First-principles data

Compound; Symmetry; System; Theory; Remark; Result
a 6-atom Rh cluster on bare RuAl(110); -; lowest form found, unreacted with the surface; PBEsol; "the same calculation in r2SCAN+rVV10 missed its lab check; a larger cell may hold a lower, longer shape"; "energy released per atom when isolated adatoms aggregate into the cluster (positive if exothermic) 0.45 eV; binding energy of one atom to the rest of the adsorbed cluster, relative to an isolated adatom (positive if bound) 0.76 eV; formation energy per metal atom (reference: bulk metal) 0.51 eV; Eb/n relative to isolated gas-phase atoms (positive = bound) 6.16 eV; reaction energy for dissociation into adsorbed fragments of 4 and 2 atoms 1.16 eV; reaction energy for dissociation into adsorbed fragments of 3 and 3 atoms 0.54 eV"
bare Mo(110) surface; -; "MoCl5 adsorbed on a full inhibitor layer of tris(dimethylamino)(methyl)silane (bound by SiMe(NMe2)3 → SiC5H15N2* + C2H6N*; 1.3 per nm²), less one molecule per cell,, A = 1.54 nm² per cell"; rev-vdW-DF2//r2SCAN+rVV10; "not checked against measurements; its electronic state is in doubt"; E_ads of the molecule (negative = bound) -6.71 eV
Ru monomer on W(110) with a quarter of the first-layer atoms replaced by Mo; -; -; r2SCAN+rVV10; "this method missed its lab check on metal adatoms; the added element's arrangement is assumed"; E_ads (vs. isolated atom, negative = bound) -6.671 eV
a-InGaZnO₄ model prepared by cooling at 270 K/ps; -; "O atom (bonded to 2 In and 1 Ga; 3.01 Å from the defect) at interstitial H (charge +1; as a hydroxyl; nearest metals Zn at 2.6 Å, Ga at 2.7 Å, In at 2.7 Å, Zn at 2.7 Å and Zn at 2.8 Å)"; HSE06 on r2SCAN geometries; "such values missed their lab check; a learned potential made the glass"; C_Q(¹⁷O) 5.95 MHz
PSG with a 1:8 P:Si atomic ratio (modeled as Si₃₂P₄O₇₄); -; one Ar atom, guest in the most stable position of one cell, its centre 3.13 Å from the nearest atom of the empty glass, nearest guest–host pair Ar–O at 3.17 Å; PBE0-D3(BJ) on r2SCAN+rVV10 geometries; "not checked against measurements; the glass is a bond-switching model"; incorporation energy relative to the isolated gas species (negative if bound) -0.20 eV
a 2-atom Cu cluster on bare TiC(100); -; lowest form found, unreacted with the surface; PBEsol; "the same calculation in r2SCAN+rVV10 missed its lab check; a cluster changed between flat and heaped in this method"; "energy released per atom when isolated adatoms aggregate into the cluster (positive if exothermic) 0.36 eV; binding energy of one atom to the rest of the adsorbed cluster, relative to an isolated adatom (positive if bound) 0.72 eV; formation energy per metal atom (reference: bulk metal) 1.09 eV; Eb/n relative to isolated gas-phase atoms (positive = bound) 2.99 eV"
hexagonal NbN; P-6m2, No. 187; Ru in solid solution, chemical-potential range limited by precipitation of the pure elements or by vacancies forming spontaneously, without other compounds as competing phases; optB86b-vdW on r2SCAN geometries; not checked against measurements; "Nb-rich equilibrium activation enthalpy of interstitial diffusion, with its most stable site as the zero of energy 8.22 eV; N-rich equilibrium activation enthalpy of interstitial diffusion, with its most stable site as the zero of energy 10.89 eV"
F atom loss from gaseous PdF₂ to form PdF; -; -; B2GP-PLYP-D3(BJ)//ωB97X-D3(BJ); "not checked against measurements; a ground state's spin is unsure"; bond dissociation energy at 0 K 2.94 eV
monoclinic ZrHfO₄; Pc, No. 7; C_O–Mg_Hf complex, polar orthorhombic phase, Hf and Zr in alternate (001) planes, charge +2, on the O site with 2 Hf at 2.04 to 2.13 Å and 1 Zr at 2.17 Å, atom: O with 1 C at 1.30 Å, 1 Mg at 2.12 Å, 1 Zr at 2.38 Å and 1 Hf at 2.89 Å, 1.3 Å from the defect; PBEsol ΔSCF on r2SCAN geometries; such values missed their lab check; "ΔEB(O 1s) relative to the same site in the perfect lattice 2.81 eV; O 1s core-level binding energy shift relative to the average over O sites in the perfect crystal 2.58 eV"
CH₂CH on (131)-oriented C54 TiSi₂ with a mixed Si/Ti terminating layer (crystal axes chosen so that a < b < c); -; -; rev-vdW-DF2; -; "shortest adsorbate-to-substrate C–Si bond distance 1.87 angstrom; shortest adsorbate-to-substrate C–Ti bond distance 2.21 angstrom; shortest adsorbate-to-substrate H–Ti bond distance 2.00 angstrom; longest carbon-hydrogen bond length in the adsorbate 1.13 angstrom; internal C-C bond length of the adsorbate 1.43 angstrom"
amorphous SiBCN network in which 8% of the atoms are hydrogen (simulation cell Si₂₈B₂₄N₅₄C₈H₁₀); -; one H2 molecule, site of lowest insertion energy in one supercell, nearest atom of the unperturbed glass 2.53 Å from its center, tightest contact H–H 2.51 Å; r2SCAN on r2SCAN+rVV10 geometries; "not checked against measurements; the glass is a bond-switching model; for the intact gas, which may also react with the glass"; incorporation energy relative to the isolated gas species (negative if bound) -0.06 eV
Si(100)-(2×1) with two H atoms per dimer, one at each end; -; Ta atom (bonded to H and 5 Cl) of intact adsorbed TaCl5, surface concentration Γ = 0.85 nm⁻²; r2SCAN on r2SCAN+rVV10 geometries; -; initial-state Bader charge of Ta (no core hole) 2.48 e
solid Al(C2H6Te)Cl3 (C2H6Te has SMILES C[Te]C); -; molecular crystal, space group Pbcm, 4 formula units per primitive cell; rev-vdW-DF2; "this method missed its lab check on differences between like compounds; melting and decomposition are ignored; this method overstates metal-organics' vapor pressures, on average over tenfold; this functional's sublimation energies depend on the pseudopotentials"; "log10 of the vapor pressure in Pa at 25 °C -1.3; log10 of the vapor pressure in Pa at 50 °C 0.1; log10 of the vapor pressure in Pa at 100 °C 2.2; log10 of the vapor pressure in Pa at 150 °C 3.8; sublimation point at 1 Torr 370 K"
organosilicate glass (SiCOH) with CH3/Si = 1/3 (Si₃₀C₁₀O₅₅H₃₀ model); -; reaction Si-O + HF → Si-F + H-O of one molecule with one Si-O bond, one site selected for low final-state energy, d(Si–O) = 1.63 Å, ∠Si–O–Si = 151°, attacked Si with 3 O and 1 C neighbors, leaving O with 2 Si; transition-state theory on r2SCAN+rVV10; "not checked against measurements; the glass is a bond-switching model; may be several orders of magnitude too high; no tunnelling or back reaction"; "log₁₀ k (k in s⁻¹, from the reactant complex, 25 °C) 0.0; log10(r/s⁻¹) for the per-bond rate r at 25 °C and an equilibrium gas pressure of 1 bar -5.9"
β-Si₃N₄; P6₃/m, No. 176; Nᵢ, charge -2, spin 1/2, about C1 symmetry, nucleus: Si with 5 N at 1.75 to 1.89 Å, 1.83 Å from the atom with the most spin; HSE06; "this charge is never the stable one; the isotropic part lacks core polarization"; "Si-29 contact hyperfine constant 11.7 MHz; ²⁹Si anisotropic hyperfine parameter b (with A∥ = a + 2b) -2.65 MHz"
bare Cu(111) surface; -; "(cyclopentadienyl)tris(dimethylamido)hafnium adsorbed on a full inhibitor layer of ethanol (bound by EtOH → C2H5O* + ½ H2; 4.7 per nm²), less one molecule per cell,, in-plane cell area 1.48 nm², pressure of the gas 10 Pa"; transition-state theory on r2SCAN+rVV10; "not checked against measurements; the inhibitors move aside, over an unknown barrier; with estimated vibrations"; log10 of the equilibrium fractional coverage by the intact molecule at 250 °C, ignoring reactions -7.6
OH-terminated a-WO₃ (4.1 OH/nm²) as a model for tungsten native oxide; -; reaction HfCp(OMe)3 → Hf(C5H5)(OMe)2* + OMe* (HfCp(OMe)3 = (cyclopentadienyl)trimethoxohafnium), A = 1.46 nm² per cell; r2SCAN+rVV10; "not checked against measurements; one patch of a glass that a learned potential made; other bonds change too"; reaction energy to the adsorbed products, relative to the separated reactants -1.75 eV
hydroxylated α-Al₂O₃(0001) surface with 15.3 bridging OH groups per nm²; -; gain peak (mostly the antisymmetric deformation of CH3 bonded to Si) in the infrared difference spectrum (after less before, reacting groups only, field normal to the surface, 20 cm-1 line width) of the step O-H* + SiMe3(NMe2) → O-SiMe3* + HNMe2, in-plane cell area of 1.4 nm²; r2SCAN+rVV10; "not checked against measurements; the product may have lower forms"; IR band strength gained per cell, quoted for a single line with the same peak height 5.6 km/mol
antipolar Pbca phase of Hf₀.₅Zr₀.₅O₂ with 6.25% of the cations replaced by Y, another 6.25% by Sc and 3.12% of the O atoms removed for charge compensation; -; cell and ions relaxed to zero stress, single Hf₁₄Zr₁₄Y₂Sc₂O₆₂ SQS cell; r2SCAN+rVV10; -; "effective coordination number of Y 6.7; mean interatomic distance from Y to its bonded neighbors 2.281 angstrom; effective coordination number of Hf 6.6; mean interatomic distance from Hf to its bonded neighbors 2.126 angstrom; effective coordination number of Zr 6.7; mean interatomic distance from Zr to its bonded neighbors 2.142 angstrom"
MgIn; P4/mmm; -; r²SCAN; not checked against measurements; "ρ₀λ product along a (constant mean free path approximation) 7.77 ×10⁻¹⁶ Ω m²; resistivity–mean free path product for transport along c, constant-λ approximation 8.74 ×10⁻¹⁶ Ω m²; product of bulk resistivity and electron mean free path, averaged over current directions, with constant mean free path 8.07 ×10⁻¹⁶ Ω m²"
gaseous Zn(GeH3)Cl; -; name: chloro(germyl)zinc; ωB97X-D3(BJ); -; "q_Hirshfeld(Zn) 0.42 e; Hirshfeld charge on the germyl ligand -0.10 e; q_Hirshfeld(Cl) -0.32 e"
the Al-rich antiphase boundary on (1 0 0) with displacement vector 1/2[1 -1 1] in CsCl-type ScAl; -; -; RPBE; not checked against measurements; anti-phase boundary energy with μ_Al set to that of elemental aluminum 0.482 J m-2
amorphous SiO₂ surface with 4.1 OH nm⁻²; -; etch step (*O)3SiF + H2O(g) → (*O)2SiF(OH) + *OH (H2O breaking the Si-O back bond), initial Si site coordination: 1 F at 1.59 Å + 3 O at 1.60/1.63/1.63 Å, A_cell = 1.45 nm²; ωB97M-V//r2SCAN+rVV10 with a CCSD(T) cluster correction; "r2SCAN+rVV10 missed its lab check on barriers; one patch of a glass that a learned potential made; one site of one small amorphous model; the reference surface relaxed to a lower form; the surface is metastable, as it has a lower form"; "activation energy Ea, referenced to the adsorbed state 1.61 eV; saddle-point energy relative to the separated reactants 0.89 eV; reverse activation energy 2.02 eV"
reaction SnCl₃(NH₂)(g) → SnCl₃(g) + NH₂(g); -; -; r2SCAN-D4//ωB97X-D3(BJ); not checked against measurements; bond dissociation energy at 0 K 2.77 eV